DFT results

r2SCAN+rVV10 run on hexagonal NbN(10-10)/cubic Li2S(111) stack finished: shortest interatomic distance across the interface = 2.22 Å, interface dipole potential = 0.960 eV
r2SCAN+rVV10 with HSE06 band edges run on tetragonal CaMoO4(001)/orthorhombic ZnGeN2(010) interface finished: Ev(CaMoO4) - Ev(ZnGeN2) = -1.77 eV, Ec(CaMoO4) - Ec(ZnGeN2) = -0.218 eV
r2SCAN+rVV10 run on cubic NaCl(110)/orthorhombic AlGaN2(100) [wurtzite (11-20)] stack finished: W_sep = 0.721 J m-2, shortest interatomic distance across the interface = 2.25 Å, interface dipole potential = -1.83 eV
r2SCAN+rVV10 with HSE06 band edges run on P63mc AlN(11-20) on Pnma Ca2SiO4(010) finished: Ev(AlN) - Ev(Ca2SiO4) = 0.391 eV, Ec(AlN) - Ec(Ca2SiO4) = 0.105 eV
r2SCAN+rVV10 with HSE06 band edges run on cubic MgAl2O4(100)/tetragonal Ga2AsP(001) [zincblende (100)] interface, fit 4 finished: Ev(MgAl2O4) - Ev(Ga2AsP) = -3.75 eV, Ec(MgAl2O4) - Ec(Ga2AsP) = 1.76 eV
r2SCAN+rVV10 run on P42/mnm MgF2(100) on I4/mmm Ba2ZrO4(001) finished: W_sep = 0.676 J m-2, shortest interatomic distance across the interface = 2.01 Å, interface dipole potential = 2.89 eV
r2SCAN+rVV10 with HSE06 band edges run on cubic NaF(100)/B1 HoN(100) interface (remark: 4f levels left out) finished: Ev(NaF) - Ev(HoN) = -5.71 eV, Ec(NaF) - Ec(HoN) = 2.29 eV
HSE06 with spin–orbit coupling run on interface of GaAs0.125Sb0.875 with AlAs, (110) orientation, at the in-plane lattice constant of AlAs0.66Sb0.34 finished: Ec(AlAs) - Ec(GaAs0.125Sb0.875) = 0.0859 eV, Ev(GaAs0.125Sb0.875) - Ev(AlAs) = 1.39 eV, computed energy gap of GaAs0.125Sb0.875 = 0.376 eV, computed energy gap of AlAs = 1.85 eV